Computed values

We ran r2SCAN ΔSCF on r2SCAN+rVV10 geometries on a C atom (in C5H7O2; bonded to 3 H and C; one of 2 alike) of the adsorbed product of the step Cu(acac)2 → Cu(acac)* + acac* on bare Ir(111) (coverage 0.98 per nm²) (remark: not checked against measurements; the product may have lower forms) and found that its work-function-corrected C 1s binding energy shift vs. C with 4 bonded H neighbours in CH4 vapour (Φ of the adsorbate-free surface added) is -0.46 eV, its carbon 1s chemical shift (initial-state part, relative to carbon bonded to 4 H in CH4 vapour, after adding the work function of the surface without adsorbates) is 2.37 eV and its final-state (FS) term of the C 1s CLS (ref. C bound to 4 H in CH4 gas, adsorbate-free surface WF added) is -2.83 eV.